Relaxed structures from a DFT study of these cases:
- P on Si's site with added H near the interface of HfO2/SiO2 on Si(001)
- P on Si's site near the interface of HfO2/SiO2 on Si(001)

They can include metastable forms and reference structures, such as a clean host or a free molecule. Learned potentials proposed many of the starting structures, and made any amorphous part.

A periodic cell (H4Hf33O130PSi121, net moment 1 μB), relaxed in r2SCAN:
289
Lattice="10.8885 0 0 0 10.8885 0 1.0762 -0.3654 37.9438" pbc="T T T"
O 2.919 2.644 0.117
O 8.39 8.027 0.184
Si 4.081 3.788 0.275
Si 9.511 9.205 0.258
Si 1.641 1.667 0.394
Si 2.053 6.981 0.354
Si 4.168 9.307 0.406
Si 7.557 1.732 0.545
Si 7.253 6.906 0.486
Si 9.238 3.503 0.59
Si 0.3 8.079 1.529
Si 5.728 2.709 1.638
Si 2.88 10.861 1.587
Si 3.074 5.387 1.7
Si 5.694 8.119 1.741
Si 8.528 10.837 1.696
Si 0.158 2.687 1.843
Si 8.363 5.308 1.776
Si 4.334 1.29 2.955
Si 9.848 6.708 2.978
Si 1.602 9.443 2.986
Si 7.1 9.49 3.039
Si 6.996 4.015 3.143
Si 1.625 4.071 3.059
Si 4.411 6.704 3.109
Si 9.848 1.204 3.175
Si 2.995 2.645 4.362
Si 8.417 2.613 4.423
Si 0.278 5.4 4.426
Si 2.988 8.087 4.366
Si 8.471 8.076 4.356
Si 5.694 10.826 4.371
Si 5.715 5.367 4.523
Si 0.323 10.743 4.477
Si 4.364 9.432 5.744
Si 1.679 1.271 5.776
Si 7.058 1.263 5.768
Si 4.33 3.97 5.793
Si 9.808 3.988 5.759
Si 1.652 6.738 5.766
Si 7.132 6.735 5.792
Si 9.811 9.396 5.784
Si 0.286 2.622 7.123
Si 5.71 2.61 7.134
Si 8.477 5.348 7.146
Si 2.988 5.355 7.126
Si 0.298 8.056 7.141
Si 5.739 8.084 7.133
Si 3.024 10.784 7.134
Si 8.44 10.785 7.103
Si 4.404 1.213 8.507
Si 9.802 1.246 8.477
Si 1.658 3.977 8.489
Si 7.081 3.977 8.47
Si 4.358 6.704 8.486
Si 9.871 6.682 8.512
Si 1.645 9.424 8.495
Si 7.131 9.424 8.495
Si 3.027 2.589 9.812
Si 8.426 2.603 9.829
Si 5.728 5.338 9.828
Si 8.527 8.075 9.84
Si 11.147 10.755 9.85
Si 0.329 5.322 9.886
Si 3.003 8.069 9.866
Si 5.777 10.749 9.879
Si 1.657 1.217 11.143
Si 7.139 6.712 11.122
Si 7.108 1.241 11.248
Si 4.393 3.929 11.177
Si 9.792 3.96 11.167
Si 4.41 9.384 11.233
Si 1.649 6.73 11.273
Si 9.837 9.411 11.308
Si 3.056 -0.089 12.513
Si 11.138 2.543 12.451
Si 3.078 5.332 12.521
Si 8.436 5.348 12.5
Si 5.769 2.623 12.602
Si 5.81 7.982 12.569
Si 11.189 8.048 12.728
Si 8.42 10.758 12.656
P 4.944 6.11 13.623
Si 1.573 3.991 13.721
Si 4.357 1.29 13.94
Si 7.097 4.053 13.903
Si 9.865 1.196 13.961
Si 9.64 6.707 14.001
Si 1.89 9.36 13.955
Si 7.017 9.437 14.082
Si 2.677 2.482 15.076
Si 10.932 5.109 15.083
Si 0.676 0.067 15.202
Si 8.737 2.886 15.175
Si 5.238 10.479 15.3
Si 8.069 7.837 15.49
O 1.66 1.311 15.597
O 9.899 3.953 15.687
Si 5.015 6.87 15.735
Si 3.525 8.786 15.679
O 6.633 7.129 15.909
H 0.847 5.739 16.156
O 3.039 3.323 16.424
O 8.068 2.215 16.515
H 5.769 0.085 16.604
O 11.204 10.28 16.654
O 4.697 5.779 16.889
O 8.825 8.081 16.937
O 2.592 8.886 17.047
O 6.373 3.816 17.662
Si 1.217 9.442 17.724
Si 7.69 2.881 17.946
O 9.977 5.935 17.947
Si 2.523 3.382 17.959
O 0.991 3.972 18.065
Si 5.16 4.811 18.102
Si 9.714 7.515 18.182
O 11.156 8.243 18.241
O 9.092 3.555 18.468
O 2.594 1.886 18.555
Si 10.419 4.514 18.616
O 3.751 4.202 18.667
O 7.164 1.784 19.006
O 1.684 10.329 18.982
O 5.841 5.652 19.307
Si 1.956 0.889 19.64
O 8.921 7.768 19.607
O 11.405 1.548 20.015
O 6.58 10.252 19.975
Si 7.402 0.762 20.235
O 10.641 4.784 20.186
O 9.021 0.527 20.314
Si 6.306 5.303 20.817
O 2.881 0.729 20.945
Si 10.258 1.216 21.076
O 7.762 4.673 21.089
Si 9.139 8.092 21.189
Hf 5.941 8.949 21.297
O 5.222 4.264 21.466
O 6.305 6.79 21.498
O 10.318 9.063 21.495
O 7.006 1.347 21.679
O 3.2 5.876 21.655
Hf 9.657 4.598 21.822
O 4.093 8.358 21.891
O 9.908 2.565 21.969
O 7.802 8.692 22.014
O 9.275 6.708 22.085
O 1.491 7.816 22.124
O 2.786 3.264 22.212
Si 3.825 4.488 22.213
O 10.832 0.38 22.345
Si 2.953 7.304 22.358
O 5.33 10.398 22.582
Hf 3.093 1.154 22.855
O 11.235 4.939 23.137
Hf 11.495 9.344 23.089
Hf 7.514 6.747 23.315
O 2.49 10.068 23.294
Hf 6.509 0.961 23.565
O 4.851 2.091 23.63
O 1.484 1.908 23.714
O 6.408 5.124 23.811
O 3.767 4.739 23.862
O 8.795 4.966 23.943
Hf 10.341 1.635 23.99
O 8.323 2.076 24.04
O 3.277 7.326 24.035
O 5.821 7.723 24.044
Hf 4.37 9.293 24.112
Hf 1.775 3.93 24.168
O 11.394 7.929 24.627
O 10.576 -0.205 24.737
Hf 10.362 6.135 24.723
O 8.659 7.545 24.785
O 6.156 10.239 24.894
Hf 7.438 3.716 25.01
Hf 4.986 6.033 24.985
O 3.654 0.441 25.052
O 10.934 3.186 25.263
O 1.316 5.584 25.459
O 6.516 1.758 25.584
Hf 4.494 2.295 25.772
O 2.654 3.095 25.881
O 5.529 4.114 25.918
Hf 2.092 7.412 25.985
O 3.661 8.863 26.018
O 6.65 6.342 26.327
O 3.695 6.121 26.497
O 8.544 9.842 26.527
O 9.73 6.076 26.603
Hf 6.75 -0.182 26.764
O 1.401 0.852 26.84
Hf 8.239 7.659 26.785
Hf 10.462 10.492 26.781
O 7.943 3.828 26.903
O 1.218 9.19 26.861
Hf 2.962 10.548 26.904
O 9.872 1.529 27.01
Hf 0.884 2.791 27.145
O 4.645 0.923 27.359
O 6.444 8.867 27.554
Hf 6.454 4.971 27.889
O 9.909 8.011 28.032
O 1.883 6.977 28.059
O 7.229 1.183 28.197
O 10.338 3.98 28.197
O 2.197 3.859 28.302
Hf 8.826 2.559 28.369
O 4.865 3.675 28.407
Hf 3.305 5.553 28.471
O 7.965 6.229 28.552
Hf 9.897 5.918 28.746
O 5.165 6.428 28.837
O 2.718 9.78 28.857
O 10.575 10.402 28.867
Hf 11.664 8.574 28.971
Hf 5.563 1.921 29.208
O 0.891 1.932 29.339
O 7.254 3.527 29.403
Hf 5.728 8.366 29.387
O 5.372 10.518 29.655
O 3.692 1.546 29.892
O 11.025 6.986 30.106
Hf 2.334 3.023 30.18
O 9.241 1.934 30.26
O 2.882 5.159 30.365
O 7.34 8.227 30.369
Hf 3.567 10.399 30.512
Hf 10.868 0.548 30.575
O 9.503 4.705 30.746
O 4.363 8.503 30.878
O 0.879 9.407 30.878
O 5.823 2.536 31.233
Hf 7.898 3.284 31.391
O 1.911 0.891 31.598
O 1.034 3.731 31.636
Si 7.678 8.442 31.934
Si 10.551 4.536 31.955
O 3.482 3.421 32.056
O 7.048 4.966 32.075
Hf 11.134 7.904 32.131
O 9.142 7.891 32.2
O 9.851 0.132 32.258
O 2.366 7.247 32.252
O 7.426 9.995 32.283
Hf 2.487 5.22 32.444
Si 4.802 2.629 32.507
O 7.781 1.745 32.625
O 11.208 5.85 32.615
O 3.179 9.865 32.688
O 6.476 7.63 32.766
Si 8.379 0.28 32.901
O 4.226 1.145 32.868
O 4.704 5.978 32.937
Si 2.714 0.502 32.981
Hf 4.026 7.983 32.955
O 9.755 3.605 33.06
Si 6.353 5.974 33.095
O 5.422 3.326 33.844
O 11.181 8.726 33.934
O 1.902 0.787 34.309
O 2.424 5.201 34.402
O 8.25 0.071 34.521
O 7.168 5.858 34.505
Si 9.978 3.44 34.721
O 3.395 7.625 34.812
O 11.503 2.887 35.071
O 9.247 7.465 35.243
O 3.48 2.539 35.327
O 8.787 2.506 35.254
O 9.628 4.913 35.273
Si 1.95 1.956 35.443
Si 5.11 2.79 35.369
Si 2.433 6.446 35.431
Si 10.748 8.128 35.361
Si 7.81 1.236 35.548
O 6.197 1.562 35.507
Si 8.474 6.058 35.467
O 11.813 6.964 35.722
O 5.453 3.782 36.619
O 10.819 9.2 36.61
O 1.878 1.244 36.899
O 2.873 5.855 36.883
O 8.169 0.749 37.037
O 7.866 5.964 36.97
H 5.904 9.509 37.142
H 10.801 3.565 37.206
O 4.171 7.801 37.87

A periodic cell (H4Hf33O130PSi121, charge +1), relaxed in HSE06:
289
Lattice="10.8885 0 0 0 10.8885 0 1.0762 -0.3654 37.9438" pbc="T T T"
O 2.925 2.617 0.161
O 8.396 8.009 0.232
Si 4.082 3.761 0.285
Si 9.518 9.181 0.269
Si 1.649 1.637 0.406
Si 2.062 6.965 0.356
Si 4.178 9.29 0.422
Si 7.26 6.884 0.499
Si 7.561 1.709 0.555
Si 9.24 3.476 0.613
Si 0.309 8.058 1.534
Si 5.732 2.689 1.646
Si 2.889 10.841 1.602
Si 3.079 5.366 1.703
Si 8.535 10.815 1.702
Si 8.368 5.287 1.789
Si 5.701 8.096 1.753
Si 0.164 2.66 1.852
Si 4.341 1.271 2.96
Si 9.858 6.689 2.979
Si 1.607 9.423 2.989
Si 7.108 9.47 3.042
Si 6.997 3.997 3.146
Si 1.632 4.051 3.059
Si 4.418 6.679 3.115
Si 9.851 1.181 3.18
Si 3.002 2.627 4.359
Si 8.421 2.598 4.415
Si 0.287 5.381 4.42
Si 2.996 8.067 4.36
Si 8.482 8.057 4.353
Si 5.702 10.808 4.366
Si 5.723 5.345 4.53
Si 0.33 10.722 4.478
Si 9.813 3.972 5.744
Si 4.373 9.412 5.732
Si 7.064 1.248 5.756
Si 1.688 1.252 5.769
Si 4.336 3.946 5.793
Si 1.661 6.721 5.756
Si 7.148 6.717 5.788
Si 9.819 9.375 5.782
Si 0.287 2.607 7.101
Si 5.716 2.583 7.129
Si 2.994 5.339 7.113
Si 8.499 5.333 7.141
Si 0.313 8.039 7.133
Si 5.75 8.069 7.115
Si 3.034 10.76 7.121
Si 8.448 10.777 7.084
Si 7.093 3.959 8.446
Si 4.404 1.184 8.5
Si 9.81 1.235 8.456
Si 1.648 3.968 8.462
Si 4.366 6.693 8.462
Si 9.893 6.673 8.511
Si 1.657 9.408 8.487
Si 7.133 9.424 8.467
Si 3 2.564 9.768
Si 8.436 2.59 9.806
Si 5.737 5.322 9.788
Si 8.544 8.095 9.798
Si 11.155 10.749 9.828
Si 0.36 5.315 9.893
Si 3.023 8.051 9.853
Si 5.776 10.715 9.879
Si 7.165 6.711 11.045
Si 1.665 1.196 11.13
Si 4.388 3.889 11.098
Si 9.82 3.93 11.142
Si 7.132 1.209 11.216
Si 1.715 6.71 11.287
Si 4.427 9.328 11.251
Si 9.857 9.404 11.282
Si 11.148 2.53 12.447
Si 8.481 5.393 12.416
Si 3.067 -0.103 12.5
Si 5.724 2.574 12.513
Si 3.142 5.257 12.525
Si 5.879 7.922 12.573
Si 8.43 10.744 12.64
Si 11.212 8.046 12.694
Si 1.567 3.99 13.72
Si 6.944 4.186 13.686
P 5.073 5.984 13.684
Si 4.338 1.297 13.931
Si 9.787 1.267 13.948
Si 1.845 9.402 13.935
Si 9.64 6.749 13.962
Si 7.027 9.435 14.076
Si 10.903 5.143 15.038
Si 2.665 2.5 15.089
Si 8.594 3.003 15.146
Si 0.622 0.115 15.218
Si 5.241 10.486 15.271
Si 8.096 7.87 15.498
O 1.642 1.329 15.57
O 9.792 4.032 15.58
Si 3.521 8.811 15.632
Si 5.052 6.891 15.76
O 6.671 7.136 15.91
H 0.797 5.738 16.14
O 3.026 3.325 16.436
O 7.961 2.316 16.472
H 5.772 0.073 16.579
O 11.217 10.308 16.662
O 4.693 5.846 16.922
O 8.869 8.116 16.918
O 2.601 8.896 16.997
O 6.326 3.863 17.673
Si 1.252 9.474 17.723
O 9.997 5.98 17.939
Si 7.648 2.938 17.951
Si 2.496 3.412 17.974
O 0.962 3.997 18.032
Si 5.13 4.862 18.141
Si 9.744 7.557 18.188
O 11.189 8.278 18.231
O 9.067 3.613 18.399
O 2.581 1.937 18.594
Si 10.403 4.55 18.61
O 3.707 4.266 18.661
O 7.161 1.822 18.996
O 1.766 10.361 18.952
O 5.824 5.696 19.325
O 8.944 7.824 19.592
Si 1.967 0.911 19.674
O 11.384 1.51 20.005
O 6.551 10.304 19.969
Si 7.374 0.807 20.248
O 10.617 4.788 20.173
O 8.991 0.571 20.32
Si 6.298 5.354 20.84
O 2.868 0.771 20.986
Si 10.238 1.235 21.083
O 7.75 4.715 21.087
Si 9.141 8.134 21.185
Hf 5.929 9.008 21.31
O 5.205 4.321 21.47
O 6.303 6.847 21.49
O 10.322 9.094 21.497
O 3.183 5.924 21.648
O 6.971 1.389 21.683
Hf 9.648 4.631 21.834
O 4.093 8.4 21.874
O 9.906 2.596 21.959
O 7.803 8.734 21.994
O 9.264 6.743 22.062
O 1.5 7.884 22.11
O 2.791 3.31 22.239
Si 3.813 4.545 22.224
Si 2.952 7.355 22.349
O 10.794 0.408 22.359
O 5.304 10.45 22.595
Hf 3.114 1.211 22.911
O 11.22 4.955 23.147
Hf 11.499 9.388 23.093
Hf 7.512 6.807 23.308
O 2.495 10.117 23.332
Hf 6.472 1.013 23.588
O 1.47 1.947 23.71
O 4.848 2.146 23.675
O 6.408 5.196 23.786
O 3.75 4.819 23.858
O 8.788 4.994 23.924
Hf 10.334 1.679 23.992
O 8.301 2.12 24.035
O 3.269 7.381 24.025
O 5.816 7.771 24.039
Hf 4.364 9.343 24.129
Hf 1.788 3.957 24.186
O 11.383 7.948 24.609
O 10.576 -0.156 24.743
Hf 10.35 6.149 24.731
O 8.66 7.546 24.794
O 6.165 10.263 24.887
Hf 7.423 3.757 24.977
Hf 4.982 6.082 24.979
O 3.67 0.491 25.114
O 10.943 3.215 25.275
O 1.308 5.615 25.459
O 6.505 1.779 25.618
O 2.664 3.113 25.881
O 5.539 4.178 25.852
Hf 4.539 2.347 25.997
Hf 2.072 7.446 25.955
O 3.646 8.87 26.018
O 6.64 6.345 26.33
O 3.675 6.15 26.5
O 8.555 9.815 26.536
O 9.729 6.092 26.615
Hf 6.739 -0.208 26.765
Hf 8.232 7.648 26.801
Hf 10.453 10.526 26.776
O 1.413 0.869 26.874
O 7.937 3.821 26.88
O 1.186 9.199 26.863
Hf 2.957 10.538 26.917
O 9.889 1.56 27.008
Hf 0.892 2.802 27.146
O 4.723 0.74 27.406
O 6.449 8.841 27.584
Hf 6.427 4.911 27.835
O 1.827 7.003 28.046
O 4.977 3.312 28.078
O 9.862 7.983 28.095
O 7.296 1.112 28.21
O 10.343 3.988 28.209
O 2.25 3.85 28.308
Hf 8.819 2.566 28.364
Hf 3.2 5.623 28.461
O 7.928 6.181 28.539
Hf 9.865 5.916 28.767
O 5.123 6.325 28.83
O 2.703 9.75 28.871
O 10.559 10.411 28.865
Hf 11.617 8.586 28.981
Hf 5.618 1.765 29.235
O 0.895 1.94 29.361
O 7.22 3.492 29.4
Hf 5.728 8.289 29.396
O 5.392 10.461 29.714
O 3.704 1.506 29.89
O 11.027 6.97 30.119
Hf 2.355 2.998 30.191
O 9.232 1.938 30.254
O 2.916 5.12 30.364
O 7.321 8.174 30.402
Hf 3.561 10.362 30.518
Hf 10.856 0.552 30.577
O 9.494 4.682 30.779
O 4.35 8.45 30.867
O 11.727 9.4 30.885
O 5.814 2.517 31.241
Hf 7.883 3.273 31.386
O 1.919 0.865 31.605
O 1.045 3.726 31.629
Si 10.558 4.51 31.972
Si 7.68 8.425 31.954
O 3.48 3.395 32.072
O 7.052 4.951 32.101
Hf 11.132 7.88 32.137
O 9.144 7.877 32.214
O 9.851 0.144 32.263
O 2.371 7.225 32.262
O 7.44 9.981 32.285
Hf 2.489 5.202 32.445
Si 4.8 2.605 32.518
O 7.782 1.736 32.624
O 11.216 5.827 32.62
O 3.193 9.846 32.679
O 6.484 7.619 32.8
Si 8.38 0.274 32.903
O 4.228 1.125 32.886
Si 2.722 0.48 32.985
O 4.72 5.967 32.957
Hf 4.036 7.959 32.96
O 9.796 3.578 33.092
Si 6.365 5.962 33.118
O 5.416 3.297 33.859
O 11.181 8.695 33.948
O 1.915 0.762 34.318
O 2.434 5.195 34.404
O 8.248 0.059 34.522
O 7.183 5.841 34.526
Si 10.001 3.412 34.744
O 3.408 7.614 34.82
O 11.521 2.856 35.113
O 8.814 2.475 35.273
O 9.634 4.878 35.304
O 9.266 7.43 35.273
O 3.492 2.5 35.359
Si 5.115 2.759 35.38
Si 2.45 6.436 35.432
Si 10.762 8.101 35.373
O 6.214 1.547 35.524
Si 1.963 1.918 35.459
Si 8.488 6.029 35.485
Si 7.824 1.217 35.556
O 11.835 6.954 35.745
O 5.452 3.747 36.637
O 10.822 9.17 36.628
O 1.897 1.201 36.915
O 2.893 5.848 36.886
O 7.878 5.944 36.99
O 8.175 0.733 37.051
H 10.8 3.541 37.233
H 5.916 9.493 37.164
O 4.176 7.79 37.9

A periodic cell (H4Hf33O130PSi121, net moment 1 μB), relaxed in HSE06:
289
Lattice="10.8885 0 0 0 10.8885 0 1.0762 -0.3654 37.9438" pbc="T T T"
O 2.92 2.63 0.151
O 8.391 8.022 0.22
Si 4.077 3.775 0.295
Si 9.511 9.196 0.277
Si 1.644 1.653 0.415
Si 2.053 6.983 0.369
Si 4.168 9.306 0.433
Si 7.252 6.903 0.507
Si 7.553 1.725 0.573
Si 9.23 3.49 0.625
Si 0.3 8.072 1.546
Si 2.88 10.856 1.614
Si 5.723 2.702 1.661
Si 3.07 5.38 1.71
Si 8.526 10.827 1.712
Si 8.358 5.302 1.797
Si 5.692 8.113 1.761
Si 0.157 2.675 1.859
Si 4.332 1.285 2.975
Si 9.848 6.702 2.991
Si 1.599 9.436 3.002
Si 1.623 4.065 3.069
Si 4.408 6.694 3.121
Si 7.099 9.483 3.054
Si 9.846 1.194 3.188
Si 6.991 4.01 3.159
Si 2.992 2.641 4.372
Si 8.416 2.606 4.428
Si 0.276 5.393 4.433
Si 2.987 8.079 4.374
Si 8.47 8.069 4.365
Si 5.693 10.82 4.381
Si 5.71 5.361 4.535
Si 0.32 10.736 4.489
Si 4.363 9.425 5.748
Si 1.677 1.266 5.781
Si 7.057 1.258 5.772
Si 4.326 3.964 5.801
Si 9.806 3.981 5.762
Si 1.65 6.731 5.769
Si 7.131 6.729 5.797
Si 9.808 9.388 5.791
Si 0.283 2.617 7.123
Si 5.709 2.604 7.135
Si 2.985 5.35 7.128
Si 8.476 5.342 7.146
Si 0.297 8.049 7.142
Si 5.738 8.078 7.133
Si 3.023 10.778 7.133
Si 8.439 10.78 7.104
Si 4.402 1.207 8.504
Si 9.799 1.242 8.474
Si 1.655 3.972 8.485
Si 7.079 3.972 8.467
Si 4.356 6.7 8.482
Si 9.87 6.675 8.509
Si 1.644 9.419 8.49
Si 7.13 9.419 8.491
Si 3.025 2.584 9.802
Si 8.424 2.599 9.822
Si 5.725 5.333 9.818
Si 8.526 8.07 9.83
Si 11.144 10.75 9.84
Si 0.329 5.316 9.88
Si 3.002 8.066 9.858
Si 5.776 10.742 9.871
Si 1.655 1.213 11.129
Si 7.134 6.709 11.107
Si 7.106 1.236 11.236
Si 4.39 3.925 11.164
Si 9.79 3.956 11.157
Si 4.41 9.377 11.223
Si 1.649 6.727 11.26
Si 9.835 9.406 11.294
Si 11.136 2.537 12.434
Si 3.056 -0.092 12.495
Si 3.08 5.33 12.505
Si 8.433 5.348 12.479
Si 5.763 2.617 12.581
Si 5.809 7.975 12.556
Si 8.418 10.752 12.64
Si 11.188 8.044 12.709
P 4.96 6.09 13.597
Si 1.572 3.988 13.695
Si 9.863 1.19 13.94
Si 4.353 1.287 13.921
Si 7.096 4.046 13.873
Si 1.891 9.356 13.931
Si 9.638 6.707 13.977
Si 7.016 9.431 14.061
Si 2.672 2.482 15.053
Si 8.732 2.879 15.147
Si 10.924 5.103 15.05
Si 0.679 0.063 15.173
Si 5.236 10.472 15.271
Si 8.073 7.838 15.471
O 1.657 1.308 15.557
O 9.89 3.949 15.643
Si 3.529 8.78 15.645
Si 5.023 6.865 15.705
O 6.637 7.131 15.875
H 0.83 5.726 16.132
O 3.018 3.319 16.405
O 8.061 2.222 16.492
H 5.764 0.075 16.576
O 11.217 10.281 16.627
O 4.714 5.788 16.872
O 8.825 8.079 16.92
O 2.595 8.876 17.011
O 6.367 3.81 17.652
Si 1.231 9.446 17.693
Si 7.69 2.885 17.923
Si 2.513 3.393 17.941
O 9.991 5.952 17.942
O 0.986 3.988 18.055
Si 5.16 4.813 18.084
Si 9.722 7.529 18.166
O 11.16 8.261 18.218
O 9.084 3.577 18.432
O 2.579 1.907 18.551
O 3.745 4.213 18.634
Si 10.414 4.526 18.602
O 1.717 10.334 18.942
O 7.184 1.783 18.987
O 5.838 5.641 19.299
Si 1.953 0.889 19.62
O 8.938 7.786 19.594
O 11.389 1.513 19.996
O 6.568 10.26 19.962
Si 7.393 0.764 20.222
O 10.617 4.773 20.174
O 9.008 0.519 20.323
Si 6.292 5.304 20.814
O 2.869 0.741 20.93
Si 10.252 1.205 21.069
O 7.742 4.677 21.102
Si 9.134 8.089 21.181
Hf 5.932 8.949 21.277
O 5.203 4.276 21.465
O 6.287 6.79 21.49
O 10.305 9.053 21.523
O 6.989 1.351 21.662
O 3.187 5.887 21.667
Hf 9.643 4.596 21.817
O 4.093 8.363 21.894
O 9.908 2.558 21.955
O 7.79 8.679 21.99
O 9.26 6.701 22.069
O 1.493 7.832 22.13
O 2.778 3.279 22.219
Si 3.814 4.501 22.219
O 10.826 0.379 22.342
Si 2.951 7.317 22.366
O 5.348 10.383 22.581
Hf 3.074 1.161 22.84
O 11.211 4.932 23.14
Hf 11.495 9.351 23.097
Hf 7.503 6.746 23.305
O 2.495 10.079 23.287
Hf 6.506 0.966 23.55
O 4.833 2.074 23.616
O 1.474 1.922 23.7
O 6.401 5.128 23.824
O 3.761 4.746 23.866
O 8.782 4.973 23.938
Hf 10.339 1.647 23.977
O 8.316 2.087 24.032
O 3.275 7.338 24.038
O 5.816 7.719 24.052
Hf 4.372 9.3 24.114
Hf 1.765 3.938 24.172
O 11.386 7.938 24.632
O 10.576 -0.183 24.74
Hf 10.351 6.143 24.718
O 8.649 7.537 24.777
O 6.151 10.255 24.896
Hf 7.429 3.723 25.019
Hf 4.984 6.034 24.998
O 3.645 0.441 25.059
O 10.935 3.181 25.266
O 1.305 5.596 25.447
O 6.506 1.773 25.561
Hf 4.483 2.291 25.749
O 2.646 3.098 25.876
O 5.52 4.115 25.93
Hf 2.087 7.418 25.99
O 3.65 8.873 26.016
O 6.643 6.346 26.339
O 3.684 6.131 26.503
O 8.548 9.849 26.524
O 9.722 6.086 26.599
Hf 6.757 -0.171 26.761
Hf 8.238 7.662 26.783
Hf 10.467 10.508 26.784
O 1.402 0.857 26.853
O 7.928 3.833 26.914
O 1.218 9.2 26.868
Hf 2.961 10.553 26.914
O 9.877 1.539 27.03
Hf 0.88 2.794 27.152
O 4.641 0.948 27.354
O 6.455 8.886 27.562
Hf 6.454 4.985 27.904
O 9.911 8.008 28.029
O 1.877 6.981 28.058
O 7.218 1.203 28.188
O 10.332 3.989 28.2
O 2.195 3.861 28.307
Hf 8.821 2.57 28.379
O 4.865 3.71 28.446
Hf 3.306 5.557 28.478
O 7.967 6.24 28.554
Hf 9.9 5.932 28.74
O 5.158 6.452 28.841
O 2.72 9.784 28.868
O 10.577 10.402 28.867
Hf 11.662 8.58 28.973
Hf 5.558 1.936 29.211
O 0.888 1.94 29.358
O 7.254 3.531 29.417
Hf 5.733 8.386 29.395
O 5.364 10.529 29.647
O 3.692 1.557 29.9
O 11.017 6.994 30.106
Hf 2.333 3.034 30.188
O 9.229 1.927 30.26
O 2.865 5.163 30.366
O 7.338 8.251 30.385
Hf 3.569 10.412 30.522
Hf 10.862 0.549 30.578
O 9.511 4.684 30.78
O 4.378 8.527 30.894
O 11.755 9.408 30.88
O 5.831 2.526 31.248
Hf 7.901 3.285 31.403
O 1.912 0.884 31.605
O 1.05 3.731 31.659
Si 7.688 8.453 31.946
O 3.501 3.438 32.05
Si 10.565 4.528 31.982
O 7.053 4.962 32.102
Hf 11.137 7.905 32.139
O 9.15 7.9 32.201
O 9.857 0.14 32.265
O 2.38 7.254 32.261
O 7.439 10.001 32.31
Si 4.804 2.631 32.514
Hf 2.498 5.229 32.452
O 7.801 1.752 32.641
O 11.224 5.852 32.613
O 3.184 9.874 32.696
O 6.495 7.634 32.778
Si 8.392 0.288 32.919
O 4.215 1.155 32.87
Si 2.71 0.505 32.99
O 4.722 5.995 32.953
Hf 4.037 7.992 32.966
O 9.79 3.607 33.102
Si 6.368 5.983 33.112
O 5.414 3.315 33.861
O 11.175 8.717 33.947
O 1.902 0.794 34.318
O 2.438 5.22 34.409
O 8.267 0.078 34.537
O 7.182 5.868 34.522
Si 9.997 3.438 34.758
O 3.409 7.638 34.823
O 11.519 2.886 35.117
O 8.81 2.499 35.28
O 9.629 4.905 35.31
O 9.261 7.455 35.267
O 3.49 2.519 35.352
Si 5.115 2.776 35.385
Si 2.45 6.46 35.44
Si 10.757 8.124 35.377
O 6.214 1.561 35.515
Si 1.96 1.943 35.468
Si 8.482 6.056 35.491
Si 7.825 1.237 35.567
O 11.832 6.974 35.734
O 5.453 3.759 36.641
O 10.82 9.188 36.632
O 1.894 1.221 36.917
O 2.885 5.87 36.891
O 7.867 5.97 36.99
O 8.168 0.756 37.06
H 10.781 3.546 37.238
H 5.902 9.509 37.17
O 4.167 7.806 37.903
